HSE03 predicts that Ca6MgCd3Ga2 in I4mm has a density of states within about 0.4 eV of the Fermi level of 0.522 states/eV per atom. LDA predicts that PdCd intermetallic in #51 has a density of states within about 0.4 eV of the Fermi level of 0.324 states/eV per atom. r2SCAN gives In3Al3N2As4 in #156 a density of states within about 0.4 eV of the Fermi level of 0.080 states/eV per atom. r2SCAN gives ScCoIr2B2 (scandium cobalt iridium boride) in #66 (+2% biaxial strain in the (010) plane) a density of states within about 0.4 eV of the Fermi level of 0.422 states/eV per atom, an energy relative to the unstrained cell of 13.10 meV/atom and a mean in-plane stress, positive in tension of 8.537 GPa. Experiment gives unstrained Fe3O4 (Fd-3m) an ordered moment of 3.6 μB (single crystal, for Fe, 298 K, B (octahedral) site, possibly 1.2% Ti, room temperature uncertain). r2SCAN predicts that magnetite (Fe3O4) in Fd-3m (-1.5% uniaxial strain along [001]) has a density of states within about 0.4 eV of the Fermi level of 0.473 states/eV per atom, a spin polarisation near the Fermi level of -99.87 %, a largest spin moment on one atom of 3.956 μB, an energy relative to the unstrained cell of 1.019 meV/atom and a uniaxial stress, positive in tension of -1.976 GPa. PBEsol gives FeC2 (iron carbide) in #65 (on the lattice of FeB2) a density of states within about 0.4 eV of the Fermi level of 0.711 states/eV per atom, a spin polarisation near the Fermi level of -34.60 %, a highest zone-centre vibration of the computed cell of 1386 cm⁻¹ and a largest spin moment on one atom of 0.476 μB. optB88-vdW gives Hf2S (hafnium sulfide) in #164 a density of states within about 0.4 eV of the Fermi level of 0.317 states/eV per atom. WC predicts that La6AsPSe4 in #12 has a density of states within about 0.4 eV of the Fermi level of 0.507 states/eV per atom. PBEsol gives Ba4Pd4Te3Se in #44 (+2% biaxial strain in the (010) plane) a density of states within about 0.4 eV of the Fermi level of 0.081 states/eV per atom, an energy relative to the unstrained cell of 9.747 meV/atom and a mean in-plane stress, positive in tension of 2.801 GPa. LDA predicts that HfTiTa2Ge2 in P4mm has a density of states within about 0.4 eV of the Fermi level of 0.512 states/eV per atom. r2SCAN+rVV10 predicts that V4Ru6ZnIn intermetallic in #139 has a density of states within about 0.4 eV of the Fermi level of 0.776 states/eV per atom and an energy of mixing from V2Ru3Zn and V2Ru3In in the P4/mmm structure of 2.264 meV/atom. TM gives Mg4Au4GaHg3 intermetallic in #215 (remark: doubtful) a density of states within about 0.4 eV of the Fermi level of 0.424 states/eV per atom. HSE06+D3(BJ) predicts that SnTiTe4 (tin titanium telluride) in #10 has a density of states within about 0.4 eV of the Fermi level of 0.347 states/eV per atom. HISS predicts that HfZrVN3 (hafnium zirconium vanadium nitride) in #186 has a density of states within about 0.4 eV of the Fermi level of 0.178 states/eV per atom. SCAN+rVV10 gives HfZr3Nb2N6 (hafnium zirconium niobium nitride) in #187 a density of states within about 0.4 eV of the Fermi level of 0.334 states/eV per atom. HSE06 gives Rh3AsP in I212121 a density of states within about 0.4 eV of the Fermi level of 0.340 states/eV per atom and a highest zone-centre vibration of the computed cell of 412.7 cm⁻¹. HISS+SOC gives YLuH4 (yttrium lutetium hydride) in #123 (1 + 1 superlattice) a density of states within about 0.4 eV of the Fermi level of 0.169 states/eV per atom. HSE06 gives Ta6C5 (tantalum carbide) in #12 (+2% biaxial strain in the (001) plane, other dimensions held) a density of states within about 0.4 eV of the Fermi level of 0.279 states/eV per atom, an energy relative to the unstrained cell of 19.46 meV/atom and a mean in-plane stress, positive in tension of 12.48 GPa. PBEsol gives Ir6Zn3ZrAl2 in Immm (+1.5% biaxial strain in the (100) plane) a density of states within about 0.4 eV of the Fermi level of 0.250 states/eV per atom, an energy relative to the unstrained cell of 7.877 meV/atom and a mean in-plane stress, positive in tension of 5.748 GPa. r2SCAN predicts that LaY4Si2O12 in C2/m has a density of states within about 0.4 eV of the Fermi level of 0.571 states/eV per atom and a highest zone-centre vibration of the computed cell of 730.9 cm⁻¹. HSE03 gives Fe4CoNiB4 in C2/m a density of states within about 0.4 eV of the Fermi level of 0.295 states/eV per atom, a spin polarisation near the Fermi level of -43.58 % and a largest spin moment on one atom of 2.991 μB. r2SCAN+SOC gives NbV3Ni8 intermetallic in #71 a density of states within about 0.4 eV of the Fermi level of 0.649 states/eV per atom. WC predicts that Ti2RhAl8 intermetallic in #123 has a density of states within about 0.4 eV of the Fermi level of 0.461 states/eV per atom. optB88-vdW predicts that Lu2PdPtP2 (lutetium palladium platinum phosphide) in #8 has a density of states within about 0.4 eV of the Fermi level of 0.371 states/eV per atom. HSE06 gives Pd2CuIn intermetallic in #139 a density of states within about 0.4 eV of the Fermi level of 0.205 states/eV per atom. LDA predicts that NaFe2BiO6 in R3 has a density of states within about 0.4 eV of the Fermi level of 0.321 states/eV per atom, a spin polarisation near the Fermi level of -11.55 % and a largest spin moment on one atom of 3.318 μB. rev-vdW-DF2 predicts that Fe2NiSi in Imm2 has a density of states within about 0.4 eV of the Fermi level of 0.869 states/eV per atom, a spin polarisation near the Fermi level of -40.73 % and a largest spin moment on one atom of 2.497 μB. LDA predicts that Co3Ir3Ni2Si4 in I-42m has a density of states within about 0.4 eV of the Fermi level of 0.849 states/eV per atom and an energy of mixing from Ir3NiSi2 and Co3NiSi2 in the P-4m2 structure of 28.10 meV/atom. LDA predicts that SrLaPd6Au4 intermetallic in #71 (remark: doubtful: the average over energy may be far from the value at the Fermi level itself, and can even change the other way) has a density of states within about 0.4 eV of the Fermi level of 0.513 states/eV per atom. HSE06 predicts that HfGa3 intermetallic in #69 has a density of states within about 0.4 eV of the Fermi level of 0.221 states/eV per atom. LDA predicts that Sc6Ir3Ni2Pd intermetallic in #65 has a density of states within about 0.4 eV of the Fermi level of 0.585 states/eV per atom. r2SCAN-L gives In2BiSb3Te2 in P1 a density of states within about 0.4 eV of the Fermi level of 0.312 states/eV per atom.